Computed values

| crystal | space group | case | method | remark | density of states within about 0.4 eV of the Fermi level [states/eV per atom] |
|---|---|---|---|---|---|
| ZrTi2C | P63/mmc | P substituting for C, 12.5% P | PW91 | - | 0.893 |
| CsSrGa4H4 | P2/m | neutral interstitial C (C_i), 40-site supercell | r²SCAN | - | 0.120 |
| rock-salt hafnium nitride | Fm-3m | - | PW91 | - | 0.300 |
| HfZrTiN3 | I4mm | - | LDA | - | 0.362 |
| Tl2SbBi | P4/mmm | S at the Bi position (S_Bi), 1 out of 8 | PBEsol | - | 0.528 |
| Na6TlBi | R-3m | neutral Tl vacancy (V_Tl), 32-site supercell | PBE | - | 0.343 |
| GeSn3 | P2/m | neutral Ge vacancy, 32-atom cell | r²SCAN | - | 0.199 |
| ordered Ta0.25Nb0.75N | Imm2 | neutral Nb vacancy (V_Nb) (site 2 of 2), 32-site supercell | r²SCAN | - | 0.230 |
| Au5Sn | R32 | In substituting for Sn, 1 in 4 | r²SCAN | - | 0.284 |
| ZnB2CSi | Pmn21 | - | LDA | - | 0.128 |
| Si8GeC7 | Pm | - | r²SCAN | - | 0.096 |
| anti-CdI2-type silver subfluoride | - | neutral Ag vacancy (V_Ag), 27-site supercell | r²SCAN | - | 0.105 |
| TaSiC2 | P3m1 | Ga substituting for Si, 1 in 9 | LDA | - | 0.407 |
| Nb2W2S5Se3 | P3m1 | Bi at the S position (Bi_S) (site 1 of 5), 1 out of 15 | vdW-DF | - | 0.331 |
| A15 Nb3Ge | Pm-3n | neutral Nb vacancy, 32-atom cell | PBEsol | doubtful: the average over energy may be far from the value at the Fermi level itself, and can even change the other way | 0.927 |
| YRu3B2 | Cmmm | biaxially strained by -1.6% in the (10-10) plane | LDA | - | 0.626 |
| Si2CGe | P1 | - | PBEsol | - | 0.177 |
| WGeSi | I4mm | Ga at the Ge position (Ga_Ge), 1 out of 9 | vdW-DF-cx | - | 0.207 |
| ordered Hf0.5Zr0.5N | P4/mmm | neutral Hf vacancy (V_Hf), biaxial ε∥ = -0.8% on (001), 32 atoms/cell | PBEsol | - | 0.292 |
| CaF2-type nickel disilicide | - | neutral Si-on-Ni antisite (Si_Ni), 24-site supercell | LAK | - | 0.245 |
| NiAgCu2 | P21/m | Li at the Cu position (Li_Cu) (next to 9 Cu and 3 Ni), x_Li = 25% | r²SCAN | - | 0.554 |
| copper disulfide (CuS2) | Pa-3 | neutral Cu vacancy (V_Cu), 24-site supercell | r²SCAN | - | 0.487 |
| Ti3C2Ge | P63/mmc | B at the C position (B_C), x_B = 25% | LAK | doubtful: the average over energy may be far from the value at the Fermi level itself, and can even change the other way | 0.335 |
| pyrite palladium diselenide | - | - | optB88-vdW | - | 0.599 |